DFT results

ωB97M(2) with measured sublimation enthalpies and rev-vdW-DF2's formation energy of the solid predicts that the reaction Ni(acac)2(g) + 4 SiH2I2(g) → NiSi2(s) + 2 CH3C(O)CHCCH2(g) + 2 SiI2(g) + H2(g) + 2 H2O(g) + 4 HI(g) (acac: acetylacetonate) (remark: the same calculation in ωB97M-V missed its lab check) has a ΔH(298 K) of reaction of 7.79 eV. PBEsol gives Ag at the Σ5 (001) twist grain boundary in bcc Mo (one solute atom per 0.99 nm²) (remark: only its sign in r2SCAN was checked against measurements) an effect of solute on work of separation, per solute atom, Rice-Wang (positive = cohesion-enhancing, negative = embrittling), without solute rearrangement to other surface sites of -1.63 eV. optB88-vdW//r2SCAN+rVV10 gives the reaction O-[C3H9Si]* + MoCp2H2 → O-MoH(C5H5)2* + [C3H9Si]H (MoCp2H2 = bis(cyclopentadienyl)dihydridomolybdenum) at a full inhibitor layer of (dimethylamino)trimethylsilane (bound by SiMe3(NMe2) + H* → SiC3H9* + C2H7N; 2.8 per nm²) on OH-terminated amorphous SiO2 (4.1 OH nm⁻²) (1.45 nm² cell) (remark: not checked against measurements; one patch of a glass that a learned potential made; the slab has a lower form) a reaction energy before product desorption, relative to the separated reactants of 1.07 eV and a reaction energy between isolated reactants and isolated products of 0.65 eV. r2SCAN predicts that a suspended (110)-oriented film, 0.63 nm in thickness, of AlRh (Pm-3m, #221) (3 atomic layers, with 8 F atoms/nm² adsorbed in an ordered layer on the top face) (remark: this method missed its lab check on elements' work functions) has a mean work function φ (upper and lower surfaces) of 5.80 eV.